Computed values

Crystal & Space group & Case & Functional & Remark & Result & observed \\
\hline
MoRuSe2Te2 & P2/m & - & GGA-PBE & - & DOS near E$_F$ (about ±0.2 eV) 0.460 states/eV per atom & - \\
NbSnS$_4$ & - & isolated sheet & GGA-PBEsol & - & DOS near E$_F$ (about ±0.2 eV) 0.518 states/eV per atom & - \\
Li$_2$F & P$\bar{3}$m1, no. 164 & - & GGA-PBEsol & - & DOS near E$_F$ (about ±0.2 eV) 0.134 states/eV per atom; shear modulus (VRH average) 19.57 GPa; Young's modulus E in the Hill approximation 49.30 GPa; stiffness matrix element C11 83.58 GPa; stiffness matrix element C12 20.11 GPa; stiffness matrix element C13 -0.54 GPa & - \\
Cd$_4$MnSe$_5$ & R3m, no. 160 & at 1 GPa & GGA-PBEsol & doubtful: the average over energy may be far from the value at the Fermi level itself, and can even change the other way & DOS near E$_F$ (about ±0.2 eV) 0.010 states/eV per atom & - \\
PtNi3Al4 & Pm & - & GGA-PBE & - & DOS near E$_F$ (about ±0.2 eV) 0.350 states/eV per atom & - \\
LaPt$_2$Si & R$\bar{3}$m, no. 166 & - & SCAN & - & DOS near E$_F$ (about ±0.2 eV) 0.428 states/eV per atom; ⟨v$_F$⟩ 6.398 10⁵ m/s & - \\
NiSi2 & Fm-3m & - & r²SCAN & - & DOS near E$_F$ (about ±0.2 eV) 0.273 states/eV per atom; ⟨v$_F$⟩ 6.672 10⁵ m/s & - \\
HgInSSe & P$\bar{6}$m2, no. 187 & - & r²SCAN+D3(BJ) & - & DOS near E$_F$ (about ±0.2 eV) 0.253 states/eV per atom; ⟨v$_F$⟩ 7.919 10⁵ m/s & - \\
LaIrGe & I4$_1$md, no. 109 & on the lattice of LaAlGe & AM05 & - & DOS near E$_F$ (about ±0.2 eV) 0.691 states/eV per atom & - \\
Na$_3$Ag$_2$ & P4/mmm, no. 123 & at 2 GPa & LDA & - & DOS near E$_F$ (about ±0.2 eV) 0.265 states/eV per atom & - \\
NbTaSi$_2$ & P4/mmm, no. 123 & - & GGA-PBE & - & DOS near E$_F$ (about ±0.2 eV) 0.646 states/eV per atom; ⟨v$_F$⟩ 5.581 10⁵ m/s; shear modulus (VRH average) 64.43 GPa; Young's modulus E in the Hill approximation 170.0 GPa; stiffness matrix element C11 241.9 GPa; stiffness matrix element C12 183.2 GPa & - \\
Ga2PN & R3m & - & GGA-PBE & - & DOS near E$_F$ (about ±0.2 eV) 0.079 states/eV per atom & - \\
RuNi & P4/mmm, no. 123 & +3% shear strain between [001] and [100] & r²SCAN & - & DOS near E$_F$ (about ±0.2 eV) 1.220 states/eV per atom; ⟨v$_F$⟩ 4.086 10⁵ m/s; strain energy per atom 6.383 meV atom⁻¹; σ$_{shear}$ 5.689 GPa & - \\
CuZnSe$_2$ & Pmc2$_1$, no. 26 & on the lattice of CuZnS2 & AM05 & - & DOS near E$_F$ (about ±0.2 eV) 0.511 states/eV per atom & - \\
2H-Ag & - & - & GGA-PBE & - & DOS near E$_F$ (about ±0.2 eV) 0.295 states/eV per atom; ⟨v$_F$⟩ 13.01 10⁵ m/s & - \\
Fe$_3$Ni & Pm$\bar{3}$m, no. 221 & on the lattice of Fe3Pt & GGA-PBEsol & - & DOS near E$_F$ (about ±0.2 eV) 1.278 states/eV per atom; spin polarisation of the electronic states near the Fermi level -74.47 %; max. atomic spin moment m$_s$ 2.762 μB & - \\
HfTlAlP2 & P-4m2 & - & GGA-PBE & - & DOS near E$_F$ (about ±0.2 eV) 0.754 states/eV per atom & - \\
TaNbO$_2$S$_2$ & Cm, no. 8 & +2.4% biaxial strain in the (100) plane & r²SCAN+rVV10 & - & DOS near E$_F$ (about ±0.2 eV) 0.391 states/eV per atom & - \\
Cu$_2$NiAg & F$\bar{4}$3m, no. 216 & - & WC & - & DOS near E$_F$ (about ±0.2 eV) 0.445 states/eV per atom; ⟨v$_F$⟩ 5.995 10⁵ m/s & - \\
Mo$_2$Ni & P$\bar{3}$m1, no. 164 & - & WC & - & DOS near E$_F$ (about ±0.2 eV) 1.091 states/eV per atom; ⟨v$_F$⟩ 3.671 10⁵ m/s & - \\
Fe$_2$Rh$_3$In & P$\bar{3}$m1, no. 164 & -1% biaxial strain in the (11-20) plane & GGA-PBEsol & - & DOS near E$_F$ (about ±0.2 eV) 1.011 states/eV per atom; spin polarisation of the electronic states near the Fermi level -79.39 %; max. atomic spin moment m$_s$ 3.136 μB; strain energy per atom 2.894 meV atom⁻¹; average of the two in-plane principal stresses (tension taken as positive) -3.344 GPa & - \\
Ti$_2$IrPtSi$_4$ & Pm, no. 6 & - & GGA-PBEsol & - & DOS near E$_F$ (about ±0.2 eV) 0.449 states/eV per atom & - \\
Pb$_2$Si$_3$C$_4$Ge & P3m1, no. 156 & +1.5% biaxial strain in the (0001) plane & LDA & - & DOS near E$_F$ (about ±0.2 eV) 0.164 states/eV per atom & - \\
B2 TiRh & Pm$\bar{3}$m, no. 221 & - & GGA-PBE & - & DOS near E$_F$ (about ±0.2 eV) 1.534 states/eV per atom & - \\
CuPt-ordered In$_2$AsSb & - & - & r²SCAN & doubtful & DOS near E$_F$ (about ±0.2 eV) 0.015 states/eV per atom & - \\
CoTi & Pm-3m & on the lattice of CoFe & GGA-PBE & doubtful & DOS near E$_F$ (about ±0.2 eV) 1.045 states/eV per atom; spin polarisation of the electronic states near the Fermi level 10.66 %; max. atomic spin moment m$_s$ 0.636 μB & - \\
V$_3$B$_2$ & P4/mbm, no. 127 & +4.5% shear strain between [001] and [100] & GGA-PBEsol & - & DOS near E$_F$ (about ±0.2 eV) 0.365 states/eV per atom; strain energy per atom 13.59 meV atom⁻¹; σ$_{shear}$ 10.06 GPa & - \\
TaWS$_4$ & P$\bar{6}$m2, no. 187 & -0.5% biaxial strain in the (0001) plane & PBE+D3(BJ) & - & DOS near E$_F$ (about ±0.2 eV) 0.383 states/eV per atom & - \\
CaPd & Pm$\bar{3}$m, no. 221 & on the lattice of CaHg & LDA & - & DOS near E$_F$ (about ±0.2 eV) 0.417 states/eV per atom & - \\
δ-HfN & - & +1.5% biaxial strain in the (001) plane, other dimensions held & rSCAN & - & DOS near E$_F$ (about ±0.2 eV) 0.293 states/eV per atom; ⟨v$_F$⟩ 11.11 10⁵ m/s & - \\
LiHg$_6$Cd & P4/mmm, no. 123 & on the lattice of LiAu6Cd & LAK & - & DOS near E$_F$ (about ±0.2 eV) 0.234 states/eV per atom & - \\
Au & - & - & GGA-PBE & - & DOS near E$_F$ (about ±0.2 eV) 0.281 states/eV per atom; ⟨v$_F$⟩ 13.47 10⁵ m/s; shear modulus (VRH average) 20.66 GPa; Young's modulus E in the Hill approximation 59.22 GPa; stiffness matrix element C11 163.0 GPa; stiffness matrix element C12 139.3 GPa & shear modulus 27 GPa (fcc), Young's modulus 78 GPa (293 K), C11 186 GPa (fcc), C12 162 GPa (cubic, 298 K) \\